Within HSE12s+SOC, Ga5Al2P3Sb4 (R3m) ((0001)-plane biaxial strain: -3%) is found to have a V/N of 24.0 Å³ per atom.
Ba2FeO2F2 (I4/mmm) was studied in GGA-PBEsol, where its V/N equals 16.3 Å³ per atom.
SrAg2S2 (I41/amd) was studied in PET-OMat-S (machine-learned potential), where its V/N equals 24.5 Å³ per atom.
B2NP (Pmc21) was studied in PET-OMAD-S (machine-learned potential), where its V/N equals 8.6 Å³ per atom.
CdIr2Sn2 (P-3m1) was studied in CHGNet 0.3.0 (machine-learned potential), where its V/N equals 20.2 Å³ per atom.
FrSrF3 (Pm-3m) was studied in OFR2, where its V/N equals 21.5 Å³ per atom.
Within GGA-PBEsol, BaCu2Si (Pmmn) is found to have a V/N of 20.4 Å³ per atom.
Within LDA, Ir2RhCu (I-4m2) is found to have a V/N of 13.1 Å³ per atom.